Simulation summary

O vacancy with added NH near the a-HfO2/a-In2O3 interface, 1.3 Å into the amorphous In2O3 from interface 1
functional: r²SCAN
remark: one site in one model; the glass itself may hold the carrier; the passivant doesn't stay bonded at the defect; includes a wider rearrangement of the stack; the same calculation in HSE06 missed its lab check
thermodynamic charge-state transition energy (+4/0) measured from the valence band top of amorphous In2O3: 1.03 eV